Calculated properties

* ordered Sc0.125Al0.875N (space group Cm), interstitial P atom (P_i), atomically ordered alloy: r2SCAN meta-GGA (remark: the guest may have taken a host atom's site; this charge state isn't settled) distance from the P atom to its nearest neighbour, N (charge +5) 1.65 Å, distance from the P atom to its nearest neighbour, Al (charge -3) 2.19 Å
* ordered In0.125Al0.875N (space group Cm), interstitial P atom (P_i), atomically ordered alloy: HSE06 hybrid DFT distance from the P atom to its nearest neighbour, N (charge +3) 1.64 Å, distance from the P atom to its nearest neighbour, N (charge +1) 1.59 Å, distance from the P atom to its nearest neighbour, N (charge 0) 1.64 Å, distance from the P atom to its nearest neighbour, N (charge -1) 1.71 Å
* wurtzite AlN (space group P63mc), P on N's site: r2SCAN meta-GGA (remark: this charge state isn't settled) distance from the P atom to its nearest neighbour, N (charge +6) 1.71 Å, displacement of the P atom from the lattice site (charge +6) 1.63 Å, distance from the P atom to its nearest neighbour, N (charge +3) 1.80 Å, displacement of the P atom from the lattice site (charge +3) 0.58 Å, distance from the P atom to its nearest neighbour, Al (charge +1) 2.19 Å, displacement of the P atom from the lattice site (charge +1) 0.02 Å
* β-trisilicon tetranitride (space group P6_3/m), interstitial P atom (P_i): DD-RSH-CAM distance from the P atom to its nearest neighbour, N (charge +3) 1.79 Å, distance from the P atom to its nearest neighbour, N (charge +2) 1.87 Å, distance from the P atom to its nearest neighbour, N (charge +1) 1.86 Å, distance from the P atom to its nearest neighbour, N (charge 0) 1.89 Å, distance from the P atom to its nearest neighbour, N (charge -1) 1.98 Å, distance from the P atom to its nearest neighbour, Si (charge -3) 2.27 Å
* wurtzite GaN (space group P63mc), interstitial P: DD-RSH-CAM (remark: the guest may have taken a host atom's site) distance from the P atom to its nearest neighbour, N (charge +5) 1.66 Å
* ordered Ga0.125Al0.875N (space group Cm), P-on-Ga substitution (P_Ga), atomically ordered alloy: DD-RSH-CAM distance from the P atom to its nearest neighbour, N (charge +2) 1.68 Å, displacement of the P atom from the lattice site (charge +2) 0.00 Å, distance from the P atom to its nearest neighbour, N (charge 0) 1.76 Å, displacement of the P atom from the lattice site (charge 0) 0.09 Å
* Al3YN4 (space group Cm), P-on-Al substitution (P_Al), atomically ordered alloy, substitution at the 2a Wyckoff site, 4 neighbouring N atoms, average site–N distance 1.96 Å: HSE06 hybrid DFT (remark: this charge state isn't settled) distance from the P atom to its nearest neighbour, N (charge +2) 1.68 Å, displacement of the P atom from the lattice site (charge +2) 0.16 Å, distance from the P atom to its nearest neighbour, N (charge 0) 1.72 Å, displacement of the P atom from the lattice site (charge 0) 0.34 Å, distance from the P atom to its nearest neighbour, N (charge -2) 1.86 Å, displacement of the P atom from the lattice site (charge -2) 0.51 Å
* boron nitride (BN) (space group F-43m), interstitial P atom (P_i): HSE06 hybrid DFT distance from the P atom to its nearest neighbour, N (charge -1) 1.52 Å
* wurtzite InN (space group P63mc), P on In's site: HSE06 hybrid DFT distance from the P atom to its nearest neighbour, N (charge +2) 1.71 Å, displacement of the P atom from the lattice site (charge +2) 0.00 Å